Computed values

Within r²SCAN+U, NaFe4In5Mo6O32 (space group P1) is found to have a density of 4.96 g/cm³ and an energy above competing phases of 67 meV/atom.
Within r²SCAN+rVV10, the (111) facet of half-Heusler SnInLi (space group F4̄3m) is found to have a surface energy of 0.68 J/m2.
Bi₂Ir₃Ta₃ (space group Cm) was studied in r²SCAN+rVV10, where its net magnetic moment equals 0.00 μB/atom.
Within DFT (r2SCAN), PdFeW₂ (space group Pmm2) is found to have a volume of 14.5 Å³/atom.
Within r²SCAN+rVV10, GeTa₂O₇ (space group P4₂/mmc) is found to have a volume of 12.6 Å³/atom.
The (041) facet of AlFe₂B₂ MAB phase was studied in DFT (PBEsol), where its work function equals 4.97 eV.
The (112̄4) facet of hexagonal GaNiMn was studied in DFT (r2SCAN), where its work function equals 4.39 eV.
HfCdMgLi₂O₅ (space group C2) was studied in DFT (r2SCAN), where its volume equals 10.6 Å³/atom.
Within DFT (r2SCAN), Ni₄Fe₅SrSi₄ (space group I4/mcm) is found to have a volume of 13.1 Å³/atom.
Within r²SCAN+rVV10, ZnCuMnP₂ (space group Pm) is found to have a volume of 13.8 Å³/atom.
Fe3TiO6 (space group Cm) was studied in r²SCAN+U, where its bulk modulus equals 150 GPa.
Within PET-MAD, harmonic, on a structure that the potential relaxed and DFT didn't, Ti₂HfN₄ (space group C2/m) is found to have a lowest optical phonon at Γ (negative if imaginary) by a learned potential of 167 cm⁻¹, a highest phonon at Γ without the LO shift by a learned potential of 812 cm⁻¹, a lowest phonon among the waves that double the cell (negative if imaginary) by a learned potential of 67 cm⁻¹, a most imaginary phonon (negative, or 0 if there is none) by a learned potential of 0 cm⁻¹, a top of the phonon spectrum by a learned potential of 881 cm⁻¹ and a mean phonon frequency by a learned potential of 421 cm⁻¹.
Fe₂MgSr (space group Cmmm) was studied in DFT (r2SCAN), where its density equals 3.92 g/cm³, its energy above competing phases equals 138 meV/atom, its cohesive energy equals 3.11 eV/atom and its states at Fermi level equals 0.75 per eV per atom.
VO₂ (space group Cmcm) was studied in hybrid DFT (HSE06), where its computed band gap equals 2.20 eV. As measured, VO2 (P21/c) has a band gap of 0.6 eV (298 K).
Within r²SCAN+rVV10, YNiTiS5 (space group P3) (remark: the magnetic order is undecided) is found to have a net magnetic moment of 0.01 μB/atom.
CuSiO3 (space group Pmma) (double counting: following, bands: pbesol, kelvin: 600) was studied in PBEsol+DMFT at 600 K, paramagnetic, where its paramagnet's largest lasting local moment along one axis by DMFT equals 0.90 μB and its largest instantaneous local moment along one axis by DMFT equals 0.94 μB.
Within r²SCAN+rVV10, TlRbGe₂Te₃ (space group P2₁3) is found to have a formation energy of -0.32 eV/atom.
Within DFT (r2SCAN), Ta₃Te₅ (space group C2/m) is found to have a density of 8.84 g/cm³, an energy above competing phases of 9 meV/atom, a cohesive energy of 4.82 eV/atom and a states at Fermi level of 0.36 per eV per atom.
Within DFT (r2SCAN), Be₇BO₇N (space group P3m1) is found to have a formation energy of -2.73 eV/atom.
Within r²SCAN+DMFT at 600 K with a fixed double counting, paramagnetic, PtRh₄Co₃ (space group P6̄m2) (double counting: fixed, bands: r2scan, kelvin: 600) is found to have a paramagnet's gap by DMFT of 0.0 eV, a paramagnet's largest lasting local moment along one axis by DMFT of 1.00 μB and a largest instantaneous local moment along one axis by DMFT of 1.72 μB.
luzonite-type In₀.₂₅Ga₀.₇₅P (space group P4̄3m) was studied in the RPA on formation and cohesion (on r²SCAN's orbitals) (remark: from fcc In), where its formation energy by the RPA equals -0.45 eV per atom.
Within the learned potential PET-OMATPES, at its own relaxed structure and not DFT's, Al₅Fe₂ (space group R3̄m) is found to have a volume in a learned potential, at its own relaxed structure of 13.48 Å³ per atom, a formation energy in a learned potential, at its own relaxed structures of -0.158 eV per atom and an energy above rivals in a learned potential, at its own relaxed structures of 86 meV per atom. Measurements on Al5Fe2 (Cmcm) find a formation enthalpy of -178 kJ/mol, or -0.263 eV/atom (298 K, reaction of elemental powders, possibly incomplete, DSC reaction synthesis).
SnPd₃O₅ (space group Cmmm) was studied in r²SCAN+rVV10, where its density equals 7.59 g/cm³, its energy above competing phases equals 146 meV/atom, its cohesive energy equals 4.36 eV/atom and its states at Fermi level equals 0.10 per eV per atom.
MnCrAsF (space group P2/m) was studied in r²SCAN+rVV10 (remark: the magnetic order is undecided), where its net magnetic moment equals 0.16 μB/atom.
Within hybrid DFT (HSE06), GaMnF₃ (space group R3m) is found to have a volume of 15.3 Å³/atom.
Co2O(AsO4) (space group C2/c) was studied in hybrid DFT (HSE06), where its computed band gap equals 2.28 eV.
MnBaSbSe₄ (space group Pnnm) was studied in PET-OMat, harmonic, on a structure that the potential relaxed and DFT didn't, where its lowest optical phonon at Γ (negative if imaginary) by a learned potential equals 30 cm⁻¹, its highest phonon at Γ without the LO shift by a learned potential equals 238 cm⁻¹, its lowest phonon among the waves that double the cell (negative if imaginary) by a learned potential equals 15 cm⁻¹, its most imaginary phonon (negative, or 0 if there is none) by a learned potential equals 0 cm⁻¹, its top of the phonon spectrum by a learned potential equals 244 cm⁻¹ and its mean phonon frequency by a learned potential equals 113 cm⁻¹.
Mn₅Co₂S₈ (space group Cm) was studied in DFT (r2SCAN), where its bulk modulus equals 43 GPa.
ScFe₂MnSm₂Ba₂O₁₁ (space group P2₁) was studied in DFT (r2SCAN) (remark: 4f moments left out), where its net magnetic moment equals 0.00 μB/atom.
Within DFT (r2SCAN), OsZr₃B₄ (space group Pmmm) is found to have a net magnetic moment of 0.00 μB/atom.
Within r²SCAN+rVV10, Sc3BSe6 (space group P1) is found to have a net magnetic moment of 0.00 μB/atom.
Within DFT (r2SCAN), SrO₂ (space group Immm) is found to have an electronic permittivity by r2SCAN of 2.97.